DFT results

Ti6CO2 [P-31m] | r²SCAN | energy of formation -1.5 eV/atom
CaLuAgTe3 [Pnma] | r2SCAN+rVV10 | bulk modulus 44 GPa
chromium telluride (CrTe) [P4_2/mmc, No. 131] | r²SCAN | largest atomic moment 3.73 μB | magnetisation 0.77 T | lead of parallel spins over the best other order 46 meV per magnetic atom; vs experiment: CrTe (NiAs type, P63/mmc): ordered moment = 2.45 μB (for Cr), saturation magnetisation = 0.31 T (293 K)
Sc-Mn-Ru compound Sc2Mn3Ru [P6_3/mmc, No. 194] | r²SCAN | density 6.05 g/cm³ | cohesive energy 4.28 eV/atom | states at Fermi level 0.61 per eV per atom
radium oxide (RaO) [Fm-3m, No. 225] | r²SCAN | volume 24 Å³/atom
manganese iron cobalt silicide (Mn7FeCo16Si8) [Fm-3m, No. 225] | r²SCAN | shear modulus 127 GPa | Young's modulus 323 GPa
Mn-Al compound MnAl4 [Im-3m, No. 229] | r²SCAN | shear modulus 60 GPa | Young's modulus 144 GPa
zirconium tin selenide (ZrSn2Se6) [P-3m1, No. 164] | r2SCAN+rVV10 | density 5.68 g/cm³ | cohesive energy 4.05 eV/atom